crystal	symmetry	case	functional	remark	result
trigonal Li₃YAs₂ (112̄0)	P3̄m1, No. 164	d_slab = 12.6 Å	PET-MAD-S 1.6 (machine-learned potential)	-	γ_surf 0.9 J m⁻²
Mn₄GeS₈	-	thin film exposing the (001) face, roughly 14 angstroms thick, using the ordered phase's crystallographic axes, outermost sulfur atoms replaced by tellurium	DFT-PBEsol	doubtful	net magnetization 0.2 μB/atom
monoclinic Cr₃Ni₃C₂N₂	Cm, No. 8	-	DFT (LDA)	doubtful: it includes the strain energy of another functional's geometry	mixing energy relative to Cr₃CN and Ni₃CN in the Cmcm structure -33.87 meV/atom
rhombohedral Hf₃FeCo₈	R3m, No. 160	neutral Co antisite on the Hf site (next to 12 Co, 1 Fe and 3 Hf), supercell of 36 atoms	TM	-	average DOS within approximately ±0.4 eV of the Fermi level 1.103 states/eV per atom; electron spin polarization in an energy window around E_F -48.38 %; total magnetization of the cell 36.56 μB; largest single-site spin moment (m_max) 2.788 μB
monoclinic LaCuSe₂	P2₁/c, No. 14	Cl at the Se position (3-fold site), 1-in-16 replacement	r2SCAN+D3(BJ)	doubtful: it includes the strain energy of another functional's geometry	ΔE_sub 0.4 eV
monoclinic LaLuCu₂O₅	Cm, No. 8	-	N12	doubtful: it includes the strain energy of another functional's geometry	mixing energy relative to La₂Cu₂O₅ and Lu₂Cu₂O₅ in the C2/m structure 11.52 meV/atom
hexagonal IrB	P6̄m2, No. 187	C at the B position, 1-in-18 replacement	DFT-r2SCAN	-	average DOS within approximately ±0.4 eV of the Fermi level 0.322 states/eV per atom
tetragonal YbNi₄P₂	P4₂/mnm, No. 136	-	r2SCAN-L	-	average DOS within approximately ±0.4 eV of the Fermi level 0.701 states/eV per atom
trigonal BaCaCu₂Si₂	P3̄m1, No. 164	Bi at the Si position, 1-in-8 replacement	MS-B86bl	doubtful	average DOS within approximately ±0.4 eV of the Fermi level 0.511 states/eV per atom
orthorhombic ScGa (100)	Cmcm, No. 63	d_slab = 4.0 Å	DFT (LDA)	-	work function Φ 3.6 eV
Fe2PdAl2B2	Cmmm	(100) surface, 5.8 Å film	PET-OMat-S (machine-learned potential)	-	γ_surf 2.3 J m⁻²
MgZn5SSe5	Cm	-	DFT-r2SCAN	-	lattice parameter a 17.45 Å; unit-cell edge length b 4.002 Å; c lattice constant 8.026 Å